DFT results

compound; space group; system; method; frequency below which heat is carried in 100 nm grains (50%) [cm-1]; frequency below which heat is carried in 100 nm grains (90%) [cm-1]
Sc2VO4(AsO4); I-4m2; at 600 K; r²SCAN; 119; 343
Sr2LaSbO6; P21/c; at 600 K; r²SCAN; 62; 260
AcHS; P63/mmc; at 600 K; r²SCAN; 77; 194
LaCrO3; Pnma; at 300 K; r2SCAN+U; 81; 319
BiCu3S4; Pmn21; at 300 K; r²SCAN; 44; 125
AgIn2AsTe2; I-4m2; at 300 K; r2SCAN+rVV10; 40; 89
TmCrTeO6; P-31c; at 600 K; r2SCAN+U; 86; 311
hexagonal Gd2O2S; P-3m1; at 300 K; r²SCAN; 88; 177